the gas-phase dissociative electron attachment e⁻ + MoCl5(thf) → MoCl4(thf) + Cl⁻ (thf: tetrahydrofuran) was studied in B2GP-PLYP-D3(BJ)//ωB97X-D3(BJ) (remark: not checked against measurements), where its E_th (thermochemical, 0 K) equals -1.52 eV.
Within CCSD(T)//ωB97X-D3(BJ), the gas-phase dissociative ionization e⁻ + TeMePh → TeMe⁺ + Ph + 2 e⁻ (remark: not checked against measurements) is found to have an E_th (thermochemical, 0 K) of 11.03 eV.